{"formula": "FeIn(BO3)2", "sg": "R-3, no. 148", "xc": "r2SCAN+U", "remark": "without LO-TO splitting", "highest phonon wavenumber at q = 0 (without LO–TO splitting) [cm^-1]": 1236}
{"formula": "SrNpN3", "sg": "C2/m, no. 12", "xc": "r²SCAN", "remark": "has imaginary modes; without LO-TO splitting", "highest phonon wavenumber at q = 0 (without LO–TO splitting) [cm^-1]": 834}
{"formula": "SrGeMoO5", "sg": "C2/c, no. 15", "xc": "r2SCAN+U", "remark": "without LO-TO splitting", "highest phonon wavenumber at q = 0 (without LO–TO splitting) [cm^-1]": 814}
{"formula": "Na2Pr4O2Cl9", "sg": "P21/m, no. 11", "xc": "r²SCAN", "remark": "without LO-TO splitting", "highest phonon wavenumber at q = 0 (without LO–TO splitting) [cm^-1]": 521}